Zr3Al2O (P4132), (001) surface, 5.5 Å film / HSE (remark: doubtful: this k-mesh is coarse for a metal) / valence band maximum below the vacuum level: 3.4 eV
Si8C2Sn5Ge (Amm2) / optB88-vdW (remark: doubtful: it includes the strain energy of another functional's geometry) / mixing energy relative to Si4CGe3 and Si4CSn3 in the Pmm2 structure: 29.07 meV per atom